{"formula": "Ir2NbScSb2", "sg": "Pmn2_1", "xc": "r2SCAN", "remark": "signs depend on the cell's orientation", "lattice contribution to the linear electro-optic coefficient r33 [pm/V]": 0.10, "lattice contribution to the linear electro-optic coefficient r13 [pm/V]": 1.08, "lattice contribution to the linear electro-optic coefficient r51 [pm/V]": 0.92, "lattice contribution to the linear electro-optic coefficient r42 [pm/V]": -0.73, "lattice contribution to the linear electro-optic coefficient r23 [pm/V]": -0.71}
{"formula": "kilchoanite (tricalcium disilicate)", "xc": "r2SCAN", "remark": "signs depend on the cell's orientation", "lattice contribution to the linear electro-optic coefficient r33 [pm/V]": -0.46, "lattice contribution to the linear electro-optic coefficient r23 [pm/V]": 0.38, "lattice contribution to the linear electro-optic coefficient r42 [pm/V]": 0.34, "lattice contribution to the linear electro-optic coefficient r13 [pm/V]": -0.02, "lattice contribution to the linear electro-optic coefficient r51 [pm/V]": -0.06}
{"formula": "Al4InCuS8", "sg": "R3m", "xc": "r2SCAN", "remark": "signs depend on the cell's orientation", "lattice contribution to the linear electro-optic coefficient r22 [pm/V]": -0.18, "lattice contribution to the linear electro-optic coefficient r51 [pm/V]": 0.01, "lattice contribution to the linear electro-optic coefficient r33 [pm/V]": -0.27, "lattice contribution to the linear electro-optic coefficient r13 [pm/V]": 0.31}
{"formula": "WLa2O6", "sg": "P2_12_12_1", "xc": "r2SCAN", "remark": "signs depend on the cell's orientation", "lattice contribution to the linear electro-optic coefficient r41 [pm/V]": -0.21, "lattice contribution to the linear electro-optic coefficient r52 [pm/V]": -0.11, "lattice contribution to the linear electro-optic coefficient r63 [pm/V]": -0.02}